At the r2SCAN+rVV10//rev-vdW-DF2 level, the formation of CH₃CH(CH₃)O* and H* from CH₃CH(CH₃)OH* on the Mo(110) slab with EtCp preadsorbed at a surface density of 2.3 nm⁻² (A = 1.75 nm²) (remark: the same calculation in rev-vdW-DF2 missed its lab check on clean surfaces' barriers; any barrier to entering the layer is left out) shows a saddle-point energy with respect to the gaseous reactant of -0.47 eV.